evGW@r2SCAN gives SbGaF₆ (R-3) a calculated E_gap of 7.37 eV. HSE06 predicts that InTa₃Bi₅ (P6/mmm) has a calculated E_gap of 0.00 eV. HSEsol predicts that body-centered cubic Pd has a calculated E_gap of 0.00 eV. In experiments on Pd (phase not stated), the band gap is 0 eV (a metal, no gap). HSE06+D3 gives C₁₀H₁₀O₄S₂ (P-1) (at 2 GPa) a calculated E_gap of 3.75 eV. GW (G0W0@r2SCAN) gives KInP2S7 (C2) a calculated E_gap of 3.73 eV. SCAN+rVV10 predicts that Au2InPd7Sn2 (Cm) has a calculated E_gap of 0.00 eV. Hartree-Fock predicts that SbAs₃Se₂Te₄ (Pm) has a calculated E_gap of 4.61 eV. rVV10 predicts that C₂H₆Br₂SSe (P2₁/c) (at 1.5 GPa) has a calculated E_gap of 1.94 eV. HSE06 gives MnPdSb₄ (P2/m) (up-up-down-down magnetic structure) a calculated E_gap of 0.00 eV. optB88-vdW gives β-O (at 1 GPa) a calculated E_gap of 0.45 eV. HSE06 gives RaPbCl₆ (R-3) a calculated E_gap of 2.63 eV. MVS predicts that C5H5Cl3Ti (P21/m) (at 1.5 GPa) has a calculated E_gap of 2.98 eV. mBEEF predicts that Mg₂PdAl (P4/mmm) (-3.6% uniaxial deformation along [100]) has a calculated E_gap of 0.00 eV. WC gives CsCl-type ScRh a calculated E_gap of 0.00 eV. When it is measured, the band gap is 0 eV (CsCl type, a metal, no gap). HSE06 predicts that PbHg₂ZnS₄ (R3m) has a calculated E_gap of 1.34 eV. HSE06 predicts that ZrTa₃Pt₂Ge₄ (Cm) has a calculated E_gap of 0.00 eV.